{"formula": "cubic titanium vanadium nitride Ti₃VN₄", "sg": "Pm3̄m, cubic", "xc": "GGA-PBEsol", "formation energy [eV/atom]": -1.76}
{"formula": "tetragonal ordered Y₂Hf₀.₅Ti₀.₅IrSi₂", "sg": "I4̄2m, tetragonal", "xc": "r²SCAN", "formation energy [eV/atom]": -0.94}
{"formula": "tetragonal NbPd₃Zn₂ intermetallic", "sg": "P4/mmm, tetragonal", "xc": "HSE", "remark": "doubtful: it includes the strain energy of another functional's geometry", "formation energy [eV/atom]": -0.61}
{"formula": "tetragonal YRu₂GeSi", "sg": "I4mm, tetragonal", "xc": "HSE", "remark": "doubtful: it includes the strain energy of another functional's geometry", "formation energy [eV/atom]": -0.95}